Simulation summary

PBEsol gives TiO2-II (Pbcn) (-0.5% biaxial strain in the (001) plane) a total energy per atom referenced to zero strain of 0.567 meV per atom and a mean in-plane stress (negative in compression) of -1.806 GPa.

r2SCAN gives Li2ThSnSe4 (P2/m) (-3% biaxial strain in the (001) plane, other dimensions held) a total energy per atom referenced to zero strain of 13.75 meV per atom and a mean in-plane stress (negative in compression) of -3.128 GPa.

PBEsol gives zinc-blende AlAs (F-43m) (+1.5% uniaxial strain along [110]) a total energy per atom referenced to zero strain of 1.641 meV per atom and a uniaxial stress σ (positive in tension) of 1.526 GPa.

MACE-MPA-0+D3(BJ) (machine-learned potential) predicts that HfSeH2 (R-3m) (biaxially strained by -2% in the (0001) plane) has a total energy per atom referenced to zero strain of 9.017 meV per atom and a mean in-plane stress (negative in compression) of -5.982 GPa.

r²SCAN+D3(BJ)+SOC predicts that HgCd3O4 (Pmmm) (+3% uniaxial strain along [010]) has a total energy per atom referenced to zero strain of 3.885 meV per atom and a uniaxial stress σ (positive in tension) of 3.147 GPa.

r²SCAN+D3(BJ)-ATM predicts that In5P2As2Sb (Cm) (uniaxial [100] strain of +1.6%, laterally clamped) has a total energy per atom referenced to zero strain of 2.464 meV per atom and a uniaxial stress σ (positive in tension) of 1.729 GPa.

r2SCAN predicts that magnesium zinc nitride (MgZn2N2) (P-3m1) (+2% biaxial (0001) strain at constant perpendicular cell length) has a total energy per atom referenced to zero strain of 9.820 meV per atom and a mean in-plane stress (negative in compression) of 7.020 GPa.

PBEsol predicts that Cs2GeCl5I (I4mm) (+1.5% biaxial (110) strain at constant perpendicular cell length) has a total energy per atom referenced to zero strain of 1.005 meV per atom and a mean in-plane stress (negative in compression) of 0.320 GPa.

r2SCAN gives In4Sb3P (Cm) (+2% uniaxial strain along [001], other dimensions held) a total energy per atom referenced to zero strain of 3.151 meV per atom and a uniaxial stress σ (positive in tension) of 1.548 GPa.

r²SCAN+D3(BJ) gives ordered SnS1.5Se0.5 (P-1) (biaxially strained by +0.8% in the (100) plane) a total energy per atom referenced to zero strain of 1.444 meV per atom and a mean in-plane stress (negative in compression) of 1.175 GPa.

r2SCAN gives Pb6SSe5 (C2/m) (-1% biaxial strain in the (100) plane) a total energy per atom referenced to zero strain of 1.410 meV per atom and a mean in-plane stress (negative in compression) of -0.780 GPa.

PBEsol gives magnesium boron nitride (Mg3BN3) (P4/mmm) (biaxially strained by -1.6% in the (001) plane) a total energy per atom referenced to zero strain of 5.117 meV per atom and a mean in-plane stress (negative in compression) of -4.871 GPa.

PBEsol gives scandium bismuth oxide (ScBiO3) (Cc) (biaxially strained by +3% in the (100) plane) a total energy per atom referenced to zero strain of 13.21 meV per atom and a mean in-plane stress (negative in compression) of 4.985 GPa.

PBEsol+SOC predicts that GeSi7 (Cm) (-2.4% biaxial strain in the (001) plane) has a total energy per atom referenced to zero strain of 13.93 meV per atom and a mean in-plane stress (negative in compression) of -4.683 GPa.

PBEsol predicts that Cd3HgSTe3 (P3m1) (under uniaxial strain of -0.5% in the [11-20] direction) has a total energy per atom referenced to zero strain of 0.062 meV per atom and a uniaxial stress σ (positive in tension) of -0.145 GPa.

r2SCAN predicts that InBP2 (R3m) (-1.2% uniaxial strain along [1-100]) has a total energy per atom referenced to zero strain of 0.944 meV per atom and a uniaxial stress σ (positive in tension) of -1.348 GPa.

r2SCAN predicts that calcium sulfide (CaS) (P63/mmc) (under uniaxial strain of -1% in the [11-20] direction) has a total energy per atom referenced to zero strain of 0.758 meV per atom and a uniaxial stress σ (positive in tension) of -0.958 GPa.

PBEsol predicts that Sr3SSe2 (P-3m1) (under uniaxial strain of +1% in the [1-100] direction) has a total energy per atom referenced to zero strain of 0.594 meV per atom and a uniaxial stress σ (positive in tension) of 0.667 GPa.

mBEEF gives TiSi3C4 (Amm2) (biaxially strained by -2% in the (001) plane) a total energy per atom referenced to zero strain of 10.41 meV per atom and a mean in-plane stress (negative in compression) of -7.772 GPa.

HISS predicts that In4N3As (P3m1) (uniaxial [0001] strain of -3.6%, laterally clamped) has a total energy per atom referenced to zero strain of 16.37 meV per atom and a uniaxial stress σ (positive in tension) of -8.267 GPa.

r2SCAN gives chalcopyrite-type zinc tin antimonide (+3.6% biaxial (001) strain at constant perpendicular cell length) a total energy per atom referenced to zero strain of 24.53 meV per atom and a mean in-plane stress (negative in compression) of 3.202 GPa.

MACE-MPA-0 (machine-learned potential) predicts that BaNbP2O8 (C2/m) (under uniaxial strain of +2.25% in the [100] direction) has a total energy per atom referenced to zero strain of 1.306 meV per atom and a uniaxial stress σ (positive in tension) of 1.199 GPa.

PET-OMat-S+D3(BJ) (machine-learned potential) predicts that chalcopyrite magnesium silicon arsenide (I-42d) (-3% biaxial (110) strain at constant perpendicular cell length) has a total energy per atom referenced to zero strain of 18.30 meV per atom and a mean in-plane stress (negative in compression) of -4.478 GPa.

MACE-MPA-0 (machine-learned potential) predicts that the Ta-Mo compound TaMo6 (R-3m) (biaxially strained by +2% in the (0001) plane) has a total energy per atom referenced to zero strain of 13.94 meV per atom and a mean in-plane stress (negative in compression) of 6.894 GPa.

optB88-vdW gives cubic barium zirconate (Pm-3m) (under uniaxial strain of +2% in the [001] direction) a total energy per atom referenced to zero strain of 4.749 meV per atom and a uniaxial stress σ (positive in tension) of 4.880 GPa.

LDA predicts that ScGaZnO4 (R3m) (+1.5% biaxial strain in the (0001) plane) has a total energy per atom referenced to zero strain of 4.746 meV per atom and a mean in-plane stress (negative in compression) of 4.462 GPa.

PBEsol predicts that ordered In0.75Al0.25N (P-43m) (biaxially strained by -1% in the (001) plane) has a total energy per atom referenced to zero strain of 1.621 meV per atom and a mean in-plane stress (negative in compression) of -1.720 GPa.

r²SCAN+D4 predicts that silver zinc gallium selenide (AgZn2GaSe4) (I-42m) (under uniaxial strain of -1.2% in the [110] direction) has a total energy per atom referenced to zero strain of 0.719 meV per atom and a uniaxial stress σ (positive in tension) of -0.816 GPa.

vdW-DF2 gives ZrPt2S2Se4 (P3m1) (shear strain of +3% between the [11-20] and [1-100] directions) a total energy per atom referenced to zero strain of 3.027 meV per atom and a shear stress σ_s of 1.296 GPa.

MEAM (force field) gives the Mo-Pt compound MoPt4 (I4/m) (biaxially strained by -0.5% in the (001) plane) a total energy per atom referenced to zero strain of 0.670 meV per atom and a mean in-plane stress (negative in compression) of -1.461 GPa.

optB88-vdW gives rubidium potassium gold arsenide (RbKAuAs) (P21/m) (-2.25% biaxial (010) strain at constant perpendicular cell length) a total energy per atom referenced to zero strain of 6.440 meV per atom and a mean in-plane stress (negative in compression) of -1.555 GPa.

GFN1-xTB (tight binding) gives ordered In0.5Ga0.5P (P3m1) (under uniaxial strain of -0.75% in the [1-100] direction) a total energy per atom referenced to zero strain of 0.393 meV per atom and a uniaxial stress σ (positive in tension) of -0.671 GPa.